{"formula": "monoclinic LaTaO4", "xc": "MS2", "remark": "doubtful", "average electron effective mass [m₀]": 0.96}
{"formula": "Ti3GeO8", "sg": "Cm, #8", "case": "+3% biaxial strain in the (100) plane, other dimensions held", "xc": "revPBE", "average electron effective mass [m₀]": 0.91}
{"formula": "BiSb3S6", "case": "ultrathin sheet, +2% uniaxial strain in its plane, at right angles to a shortest lattice vector", "xc": "DFT (PBE)", "average electron effective mass [m₀]": 0.54}
{"formula": "Se5S", "sg": "P1, #1", "xc": "r²SCAN+D3(BJ)", "average electron effective mass [m₀]": 0.27}
{"formula": "AlB5N6", "sg": "P-62m, #189", "case": "-4.5% uniaxial strain along [1-100]", "xc": "PBE+D3", "average electron effective mass [m₀]": 0.69}
{"formula": "Na2LiAlH6", "sg": "Fm-3m", "case": "+2% uniaxial strain along [110]", "xc": "DFT (PBEsol)", "remark": "doubtful", "average electron effective mass [m₀]": 0.53}
{"formula": "Al2PAs", "sg": "F-43m, #216", "xc": "DFT (r2SCAN)", "average electron effective mass [m₀]": 0.32}
{"formula": "InAl3P4", "sg": "Pm, #6", "case": "at 0.5 GPa", "xc": "DFT (PBEsol)", "remark": "doubtful", "average electron effective mass [m₀]": 0.31}